Calculated properties

## TiN (Fm-3m), cleavage through a sheet of interstitial O in the (100) plane, 2.79 O per nm² or 1 per 4 primitive cells of the plane, neutral cell, cut between atomic planes 2.12 Å apart, with Ti and N outermost on both sides
PBEsol on rescaled r2SCAN geometries results
remark: not checked against measurements
change in relaxed ideal work of fracture per O atom (energy at the new surface minus that in the bulk, negative if embrittling): -4.69 eV
relaxed (W_sep − W_sep,pure)/W_sep,pure: -71.3 %
relaxed cleavage energy (sum over both faces): 0.854 J/m^2